crystal  symmetry  functional  bulk modulus [GPa]
BiSb3Se6  R3m  LDA  48
GeSi11  Pmm2  PBEsol  92